DFT results

oxygen interstitial in a TiN(001)/amorphous HfO2/TiN(001) sandwich with 5.2 additional oxygen atoms per nm², N = 8.6×10¹³ cm⁻², 1.8 Å from the electrode's outermost plane at interface 2 by DFT-r2SCAN (remark: one site in one model; the defect moves or rebonds away from this site; includes a wider rearrangement of the stack; only its sign was checked against measurements) → shift of the electron barrier (positive if the effective work function rises) 0.22 eV
O substituting for N in a TiN(001)/monoclinic ZrO2(010)/TiN(001) stack, at a depth of 4.2 Å into the electrode from interface 1, bonded to 6 Ti, 9.2×10¹³ cm⁻² by DFT-r2SCAN (remark: one site in one model; only its sign was checked against measurements) → shift of the electron barrier (positive if the effective work function rises) 0.02 eV